Formula & Space group & Case & Method & Remark & Result \\
\hline
α-gallium nitride & - & B$_{\mathrm{Ga}}$-V$_{\mathrm{Ga}}$ pair, charge -2, spin 1/2, about C1 symmetry, nucleus: Ga with 4 N at 1.92 to 2.00 Å, 3.26 Å from the atom with the most spin & PBEsol on HSE06 geometries & - & ⁶⁹Ga nuclear quadrupole coupling eQV_zz/h -7.14 MHz; ∫(ρ↑ − ρ↓) dV over the atom's Voronoi cell -0.001 electrons \\
monoclinic gallium oxide & - & N$_{\mathrm{O}}$-H$_{\mathrm{i}}$ pair, charge +1, spin 1/2, on the O site with 3 Ga at a mean 1.87 Å, about C1 symmetry, nucleus: Ga with 3 O at 1.80 to 1.94 Å and 1 N at 1.87 Å, 1.87 Å from the atom with the most spin & HSE06 hybrid DFT & this charge is never the stable one & ⁶⁹Ga nuclear quadrupole coupling eQV_zz/h 43.3 MHz; η$_{EFG}$ 0.28; ∫(ρ↑ − ρ↓) dV over the atom's Voronoi cell -0.001 electrons; atomic s spin population ρ$_{s}$ (PAW sphere) -0.008 electrons; p-orbital spin population in the atom's PAW sphere -0.010 electrons; d-projected spin magnetization within the atom's PAW sphere 0.010 electrons \\
InGaZnO4 & P2/m & F on O's site next to N on O's site, Ga and Zn ordered in rows, charge +1, spin 1/2, on the O site with 2 Ga and 2 Zn at a mean 2.03 Å and the O site with 3 In and 1 Zn at a mean 2.12 Å, about Cs symmetry, nucleus: Ga with 4 O at 1.87 to 2.21 Å and 1 N at 1.92 Å, 1.92 Å from the atom with the most spin, mean of 2 alike & DD-PBE0 on HSE06 geometries & - & ⁶⁹Ga nuclear quadrupole coupling eQV_zz/h 22.3 MHz; ∫(ρ↑ − ρ↓) dV over the atom's Voronoi cell -0.007 electrons \\